We ran vdW-DF on Ca3ZnO4 [I4/mmm] and found that its G_H is 70.28 GPa, its Hill-averaged Young's modulus is 172.9 GPa, its C11 is 187.4 GPa, its C12 is 53.38 GPa and its C13 is 68.02 GPa. When scandium niobate [C2/m] is calculated with SevenNet-l3i5 (machine-learned potential), the G_H is 47.32 GPa, the Hill-averaged Young's modulus is 128.4 GPa, the VRH Poisson's ratio is 0.356, the longitudinal wave speed c_L in a polycrystal is 7.339 km/s, the transverse acoustic velocity v_T in polycrystalline form is 3.468 km/s and the elastic Debye temperature θ_D is 479.8 K.